PBE+D3 run on Li2MgSi2O6 (R-3) finished: hole conductivity effective mass (directional harmonic mean) = 2.660 mₑ
PW91 run on Li2TaOsO6 (R3) finished: electronic density of states near the Fermi level (within about 0.2 eV) = 0.277 states/eV per atom, degree of spin polarisation around E_F = 33.46 %, maximum site-projected spin moment = 1.700 μB
SCAN run on ordered GaSe0.75S0.25, isolated sheet, -1% equibiaxial in-plane strain finished: electron affinity (EA) = 3.50 eV
r²SCAN run on LiCu2 (P6/mmm) finished: atomic volume = 12.3 A^3/atom
RPBE run on ScBa2NbO6 (#38) (remark: doubtful: it includes the strain energy of another functional's geometry) finished: E_form = -3.02 eV/atom
r²SCAN run on Ag3In4 (I4/mmm) finished: a-axis length = 3.356 Å, c lattice constant = 27.31 Å, ρ = 8.452 g/cm³, mean NN distance = 3.007 Å, shortest In nearest-neighbour distance = 2.961 Å, largest In–ligand distance in the first coordination shell = 3.367 Å
GGA-PBEsol run on LuMn6Sn4Ge2 (#191) finished: electronic density of states near the Fermi level (within about 0.4 eV) = 0.577 states/eV per atom, degree of spin polarisation around E_F = -11.09 %, maximum site-projected spin moment = 2.168 μB
LAK run on Zr2TiGeO8 (Cm), at 5 GPa finished: effective mass of electrons = 1.85 mₑ
HSE run on MnSbSe2I (C2/m), spins ferromagnetic finished: magnetic moment = 1.00 μB per atom
GW (G0W0@PBE) run on cubic perovskite LAO finished: calculated min. direct gap = 4.818 eV [experiment: LaAlO3 (perovskite, R-3c): band gap = 5.6 eV]
GGA-PBEsol run on ordered Ge0.5Si0.5O2 (#5), uniaxial strain ε = -4.5% along [001] finished: E_strained − E_unstrained = 5.589 meV atom⁻¹, tension-positive uniaxial stress = -2.404 GPa
GGA-PBE run on CuNbO3 (#161) (remark: doubtful) finished: effective mass of electrons = 1.30 mₑ
PBE+D3(BJ) run on ReSSe (#186) finished: E_form = -0.26 eV/atom
GGA-PBE run on MnFeCo2Pt2Ni2 (#123), under biaxial strain of -1.2% in the (001) plane finished: electronic density of states near the Fermi level (within about 0.4 eV) = 0.935 states/eV per atom, degree of spin polarisation around E_F = -19.33 %, maximum site-projected spin moment = 3.207 μB, E_strained − E_unstrained = 2.762 meV atom⁻¹, average in-plane stress (σ_xx + σ_yy)/2 (tensile > 0) = -2.915 GPa
GLLB-SC run on ordered AgTa0.5Nb0.5O3 (#146), at 6 GPa finished: effective mass of electrons = 0.68 mₑ
GGA-PBE run on MnMoGe2 (#4) finished: magnetic moment = 0.62 μB per atom